DFT results

At the r2SCAN on HSE06 geometries level, the Hf(Al) defect in wurtzite AlN in P63mc, hexagonal (charge -1, spin 1, about Cs symmetry, nucleus: Al with 4 N at 1.81 to 1.90 Å, 3.24 Å from the atom with the most spin, mean of 2 alike) (remark: the ground state is unsure) shows a ∫(ρ↑ − ρ↓) dV over the atom's Voronoi cell of 0.020 electrons.
According to r2SCAN+rVV10//rev-vdW-DF2, the reaction CoCp2(g) + 3 Al(C2H5)3(g) → CoAl(s) + 2 AlCp(g) + 6 C2H4(g) + 3 C2H6(g) + 3/2 H2(g) (remark: this method missed its lab check, putting depositions too far uphill) has a ΔE_rxn (electronic) of 4.08 eV, a free energy of reaction, ΔGr, at 200 °C and a partial pressure of 1 bar for each gas of -1.61 eV, a free energy of reaction, ΔGr, at 300 °C and a partial pressure of 1 bar for each gas of -2.67 eV and a free energy of reaction, ΔGr, at 400 °C and a partial pressure of 1 bar for each gas of -3.70 eV.
At the r2SCAN on r2SCAN+rVV10 geometries level, one triplet O2 molecule in amorphous SiOₓ with x = 1.5 (modelled as Si44O66) (at one cell's bottleneck, in a ring of 7 Si and 7 O atoms, centred 2.32 Å from the nearest atom of the undisturbed glass, closest contact O to O 2.50 Å) (remark: not checked against measurements; the glass is a bond-switching model; the search can miss sites where the gas takes an electron or reacts) shows a gas permeation barrier, taken as the maximum insertion energy along the easiest path through the glass with respect to the free gas of 0.83 eV and an Ea for diffusion (highest transition state on the easiest route through the glass vs. the most stable site) of 0.92 eV.
According to r2SCAN molecular dynamics, one impact of a neutral 25 eV Cl atom on Si(100)-(2×1) surface with all dimers doubly occupied by F (one per dimer atom) (perpendicular incidence, target point 0.1 Å from the highest Si, line 0.59 Å from F lying 1.5 Å above the top and 0.10 Å from Si lying at the top, substrate at 0 K) (remark: one trajectory, not a mean) has a kinetic energy of the remaining atoms at the end of the simulation (490 fs) of 5.11 eV, an increase in potential energy at the end of the 490 fs run of 8.41 eV and an accumulated damping loss E_damp to the surrounding solid at the last time step (t = 490 fs) of 11.58 eV.
According to DFT-HSE06, Si(B)–V(B) in hexagonal BN (at the measured lattice, charge -1, spin 1/2, about C1 symmetry, nucleus: B with 3 N at 1.40 to 1.47 Å, 1.4 Å from the atom with the most spin) has a ¹¹B nuclear quadrupole coupling eQV_zz/h of 3.55 MHz, an asymmetry parameter η of 0.32, a ∫(ρ↑ − ρ↓) dV over the atom's Voronoi cell of -0.003 electrons, a s contribution to the site's PAW-sphere spin magnetisation of -0.002 electrons and a p-projected spin magnetization within the atom's PAW sphere of -0.008 electrons.
At the rev-vdW-DF2 level, the band of the Si-O stretch of OH bonded to Si (mixed with the bend of OH bonded to Si; the lower in wavenumber of 2 such; one mode per cell) at the reacting site after the step O-MoCl4* + BEt3 → O-MoEtCl3* + BEt2Cl (earlier: MoCl5 binds at O-H and loses Cl as HCl) on α-cristobalite SiO2(101) with 4.9 single silanols per nm² (1.6 nm² cell) (remark: such values missed their lab check in r2SCAN+rVV10; the product may have lower forms) shows a harmonic frequency of 869 cm⁻¹.
At the rev-vdW-DF2 level, a substitutional Nb atom in the top layer of Al(111) shows a perpendicular height of niobium measured from the outermost atoms of the clean surface of -0.21 Å, a Nb displacement from the ideal lattice site of 0.21 Å, a minimum Nb–Al interatomic distance of 2.73 Å, a partial charge on Nb from Bader analysis of -0.37 e and a maximum host-atom displacement Δr_max of 0.07 Å.
At the DFT-HSE06 level, a vanadium atom occupying a Cd lattice site in hexagonal CdS (remark: this method missed its lab check) shows a max. stable charge state q of 1 e and a q_min (lowest stable charge state) of 0.00 e.